First-principles data

DFT-r2SCAN gives monoclinic Cu₂CdGeSe₃S (space group Cm, monoclinic) a calculated energy band gap of 0.30 eV.